Calculated properties

Task: estimate the r²SCAN result for P segregant at the Σ11 (113)[1-10] STGB in fcc Rh (one solute per 0.84 nm² of GB, occupying the Rh site that is most compressed) (remark: this method missed its lab check).
Answer: segregation energy ΔE_seg from a bulk Rh substitutional site (negative if bound) -0.05 eV